{"formula": "cubic Cl₆Cs₂IrRb", "sg": "Fm3̄m, cubic", "xc": "HSE", "calculated band gap [eV]": 3.65}
{"formula": "monoclinic I₄NaTi", "sg": "P2/m, monoclinic", "xc": "r2SCAN+U+rVV10", "calculated band gap [eV]": 1.74}
{"formula": "trigonal Cl₆Cr₂Cs", "sg": "P3̄1m, trigonal", "xc": "HSE", "calculated band gap [eV]": 0.55}
{"formula": "trigonal CuF₆NiPb", "sg": "P3̄1c, trigonal", "xc": "HSE", "calculated band gap [eV]": 4.03}
{"formula": "Ru3Rh2Pt", "sg": "C2/m", "xc": "r²SCAN", "calculated band gap [eV]": 0.00}
{"formula": "cubic AlMoNbTi", "sg": "F4̄3m, cubic", "xc": "HSE", "calculated band gap [eV]": 0.00}
{"formula": "Cs3Ce2YS6", "sg": "C2/m", "xc": "HSE", "calculated band gap [eV]": 2.79}
{"formula": "NiRhIr", "sg": "I4mm", "xc": "HSE", "calculated band gap [eV]": 0.00}
{"formula": "tetragonal CoCuPt₆", "sg": "P4/mmm, tetragonal", "xc": "HSE", "calculated band gap [eV]": 0.00}
{"formula": "tetragonal Cs₂F₇Mn₂Rb", "sg": "I4/mmm, tetragonal", "xc": "HSE", "calculated band gap [eV]": 5.34}
{"formula": "trigonal Br₇Rh₃S", "sg": "P3m1, trigonal", "xc": "HSE", "calculated band gap [eV]": 2.14}
{"formula": "tetragonal AgAu₂F₈Tl", "sg": "I4̄, tetragonal", "xc": "HSE", "calculated band gap [eV]": 3.02}
{"formula": "hexagonal Cu₃Mg₂Y₃", "sg": "P6₃/mcm, hexagonal", "xc": "r²SCAN", "calculated band gap [eV]": 0.00}
{"formula": "monoclinic SrBr₂·2H₂O", "sg": "C2/m, monoclinic", "xc": "HSE", "calculated band gap [eV]": 5.73}
{"formula": "triclinic C₃₄H₂₀F₄O₂", "sg": "P1̄, triclinic", "xc": "HSE", "calculated band gap [eV]": 1.58}
{"formula": "monoclinic CdF₆Rb₃", "sg": "P2₁/c, monoclinic", "xc": "r²SCAN", "calculated band gap [eV]": 0.00}